DFT results

tetragonal Zr₈Au (I4/mmm), (100)-oriented surface, 19.1 Å film
functional: PET-OMAD-S (machine-learned potential)
surface formation energy: 1.8 J/m^2

hexagonal GdPt₂In (P6₃/mmc), (101̄0)-oriented surface, 11.8 Å film
functional: HSE06
remark: doubtful: it includes the strain energy of another functional's geometry
surface formation energy: 1.6 J/m^2

tetragonal MgZn₂Se₃ (I4̄m2), (100)-oriented surface, 6.1 Å film
functional: HSE06
surface formation energy: 0.4 J/m^2

Ta2MoCo (P4/mmm), (110) surface, 6.7 Å film
functional: EAM (force field)
surface formation energy: 2.2 J/m^2

monoclinic RhAgTe₄ (P2/m), (100)-oriented surface, 20.5 Å film
functional: r²SCAN
surface formation energy: 0.3 J/m^2

hexagonal Pd₆Sn₂Si (P6̄2m), (101̄0)-oriented surface, 6.0 Å film
functional: PBEsol
surface formation energy: 1.4 J/m^2

orthorhombic CsAu₂P (Cmcm), (010)-oriented surface, 7.2 Å film
functional: HSE06
surface formation energy: 0.2 J/m^2

Ge3Se4 (C2/m), (110) surface, 10.7 Å film
functional: PBEsol
surface formation energy: 0.3 J/m^2

μ-Nb₆Ni₇, (101̄1)-oriented surface, 12.4 Å film
functional: PBEsol
surface formation energy: 2.8 J/m^2

monoclinic TiIrZn₂ (P2₁/m), (100)-oriented surface, 9.9 Å film
functional: rVV10
remark: doubtful: it includes the strain energy of another functional's geometry
surface formation energy: 1.4 J/m^2

hexagonal Mg₃PtAl₃Ge₂ (P6̄2m), (101̄0)-oriented surface, 5.8 Å film
functional: HSE06
remark: doubtful: it includes the strain energy of another functional's geometry
surface formation energy: 1.1 J/m^2

trigonal BaPdSbO₆ (P312), (112̄0)-oriented surface, 7.9 Å film
functional: HSE06
remark: doubtful: it includes the strain energy of another functional's geometry
surface formation energy: 1.0 J/m^2

monoclinic SrRhBi (P2₁/m), (010)-oriented surface, 11.3 Å film
functional: optB86b-vdW
remark: doubtful: it includes the strain energy of another functional's geometry
surface formation energy: 1.0 J/m^2

B1 CrN, (001)-oriented surface, 18.2 Å film
functional: TM
remark: not the ground state
surface formation energy: 1.6 J/m^2

orthorhombic TiV₂C₂ (Immm), (010)-oriented surface, 6.0 Å film
functional: LDA
remark: doubtful: it includes the strain energy of another functional's geometry
surface formation energy: 2.7 J/m^2

hexagonal Mo₂GaB (P6₃/mmc), (112̄0)-oriented surface, 4.6 Å film
functional: PBEsol
remark: doubtful: the cell isn't fully relaxed
surface formation energy: 2.9 J/m^2